At the GGA-PBE level, Al3InN4 [P-43m] (remark: doubtful: it includes the strain energy of another functional's geometry) shows an excess enthalpy over a mechanical mixture of F-43m InN and F-43m AlN of 60.14 meV atom⁻¹.